Simulation summary

Pd8ON15 (P1), long dopant–dopant distance by r²SCAN -> minimum distance between the two oxygen atoms 4.045 Å